DFT results

PBEsol ΔSCF on r2SCAN+rVV10 geometries run on low-cristobalite SiO₂ (101) facet terminated by single silanols at 4.9/nm², surface O atom (bonded to H and Si; donating an H bond to O; 0.3 Å below the surface's top heavy atom; one of 8 alike) (remark: its lab check passed, but had no case like this) finished: O 1s core ionization energy (vacuum-level reference, calibrated using one measured peak) = 538.46 eV, E_B(O 1s) − E_B(substrate O 1s) = 0.52 eV